Crystal & System & Method & Remark & E_act vs. separately adsorbed reactants [eV] \\
\hline
reaction Mo(CH2CHCH2)Cp(CO)2* + O* → MoCp(CO)2* + CH2CH(CH2)O* on Mo(321) precovered with 10.8 O per nm² & 1.67 nm² surface supercell & rev-vdW-DF2 & this method missed its lab check on clean surfaces' barriers; an adsorbed state may be short-lived; it may split as it lands; the barrier may be far too high, as the path may not begin at the reactant's lowest pose; the surface itself rearranges; the program warned about an electronic state; the layer rearranges into a higher form than its reference, and a lower one may exist; the path's real top is probably higher; only an estimate, as no saddle converged; further bonds break past the saddle & 4.48 \\
elementary step NH3(ads) + F(ads) → NH2(ads) + HF(ads) on NiSi(010) (Ni/Si termination, axes b < a < c) & - & RPBE//rev-vdW-DF2 & - & 1.45 \\
reaction TiCl4* + H* → TiCl3* + HCl* on Al-terminated γ-TiAl(110) precovered with 8.8 H per nm² & 1.37 nm² surface supercell & r²SCAN+rVV10//rev-vdW-DF2 & the same calculation in rev-vdW-DF2 missed its lab check on clean surfaces' barriers; the energy of spin polarization is rev-vdW-DF2's; the barrier may be too high, as the path starts above the reactants' lowest state; the layer rearranges into a higher form than its reference, and a lower one may exist; only an estimate, as no saddle converged; the slab's lower magnetic state isn't used & 2.78 \\
surface reaction CCCH2CHC(O)O* + O* ⟶ CCCH2CC(O)O* + OH* on the Ir(100) slab & - & r²SCAN+rVV10//rev-vdW-DF2 & the same calculation in rev-vdW-DF2 missed its lab check & 1.42 \\
RhCl(PF3)2* + B* → Rh(PF3)2* + BCl* on Rh(211) predosed to 11.2 B per nm² & 1.78 nm² surface supercell & rev-vdW-DF2 & this method missed its lab check on clean surfaces' barriers; the surface itself rearranges; a bond is so stretched that an adsorbate may be little more than its pieces; it may split as it lands & 0.87 \\
reaction AlCl* + H* → Al* + HCl* on Al-terminated D023-ZrAl3(110) & - & RPBE//rev-vdW-DF2 & only an estimate, as no saddle converged & 1.92 \\
Al(CH3)3F(a) + PtF5(a) → Al(CH3)2F(a) + Pt(CH3)F5(a) on a Pt(111) surface & - & r²SCAN+rVV10//rev-vdW-DF2 & the same calculation in rev-vdW-DF2 missed its lab check; a bond is so stretched that an adsorbate may be little more than its pieces; a lower minimum lies just before the saddle; only an estimate, as no saddle converged & 1.29 \\
surface reaction CH3NC(CH3)O* + O* ⟶ CH3C(O)NCH2* + OH* on the Co(0001) slab & - & r²SCAN+rVV10//rev-vdW-DF2 & the same calculation in rev-vdW-DF2 missed its lab check & 1.13 \\
surface step AlH3* + NiCl2* → AlH3Cl* + NiCl* on the aluminum-terminated (100) face of NiAl & - & RPBE//rev-vdW-DF2 & - & 0.47 \\
Al(CH3CH(CH2)CH3)2* + RuF5* → Al(CH3CH(CH2)CH3)2F* + RuF4* on the Al/Ru-terminated RuAl(110) surface & - & RPBE//rev-vdW-DF2 & a lower minimum lies just before the saddle & 0.26 \\
reaction ScBr3* + Al* → ScBr2* + AlBr* on Al/Sc-terminated Al3Sc(111) precovered with 16.4 Al per nm² & 1.16 nm² surface supercell & RPBE//rev-vdW-DF2 & the surface itself rearranges; the layer rearranges into a lower form than its reference; an adsorbed state may be short-lived & 0.77 \\
reaction Ru(C2H5)Cp(CO)2* + H* → RuCp(CO)2* + C2H6* on Ru(10-15) precovered with 11.8 H per nm² & 1.69 nm² surface supercell & RPBE//rev-vdW-DF2 & - & 0.27 \\
the reaction MoO2Cl2* + H* → MoO2Cl* + HCl* on Si-terminated Mo3Si(110) precovered with 14.8 H per nm² & 1.35 nm² cell & RPBE//rev-vdW-DF2 & the layer rearranges into a higher form than its reference, and a lower one may exist; an adsorbed state may be short-lived & 0.76 \\
reaction CoCp(CO)2* + H* → Co(CO)2* + CpH* on Si-terminated CoSi2(111) precovered with 8.1 H per nm² & 1.49 nm² surface supercell & RPBE//rev-vdW-DF2 & the layer has a lower arrangement that the search missed; the saddle has no imaginary mode on a rigid slab; a lower path, on which other bonds change too, may exist; the barrier may be too low, as DFT didn't follow the whole path; a lower path may have been missed; DFT didn't follow the whole path & 2.16 \\
NH3* + O* → NH2* + OH* step on the (001) facet of the η2 phase of CuAl with Al/Cu termination, Miller indices referred to axes b < c < a & - & rev-vdW-DF2 & this method missed its lab check; a lower minimum lies just before the saddle; the top lies below the separated reactants or products & -0.06 \\
reaction MoH2Cp2* + H* → MoHCp2* + H2* on Si-terminated Mo5Si3(110) & - & rev-vdW-DF2 & this method missed its lab check; a lower path, on which other bonds change too, may exist & 1.69 \\
reaction Cu(hfac)2* + H* → Cu(hfac)* + Hhfac* on Al-terminated θ-CuAl2(001) precovered with 10.9 H per nm² & 1.83 nm² cell, Hhfac: hexafluoroacetylacetone (enol), hfac: hexafluoroacetylacetonate & RPBE//rev-vdW-DF2 & the surface itself rearranges; the layer rearranges into a higher form than its reference, and a lower one may exist; it may split as it lands; only an estimate, as no saddle converged & 0.90 \\
hydrogen-assisted abstraction Ni(CH2CHCH2)2* + H* → Ni(CH2CHCH2)* + CH3CHCH2* on Ni-terminated δ-Ni2Si(100) (axes b < a < c) & - & optB88-vdW//rev-vdW-DF2 & the same calculation in rev-vdW-DF2 missed its lab check; the barrier may be far too high, as the path may not begin at the reactant's lowest pose & 0.78 \\
the reaction H2* + I* → HI* + H* on Si-terminated ZrSi2(021) (axes c < a < b) & - & optB88-vdW//rev-vdW-DF2 & the same calculation in rev-vdW-DF2 missed its lab check & 1.42 \\
reaction of adsorbed RhCl3 with adsorbed hydrogen to form adsorbed RhCl2 and adsorbed HCl on Al/Rh-terminated RhAl(110) carrying 11.9 preadsorbed H atoms per nm² & 1.01 nm² surface supercell & RPBE//rev-vdW-DF2 & it may split as it lands; the layer rearranges into a higher form than its reference, and a lower one may exist & 1.54 \\